First-principles data

Calculations on the orthorhombic RuB₂(100) surface (5.7 Å thin film) with PBEsol yield a work function of 5.14 eV.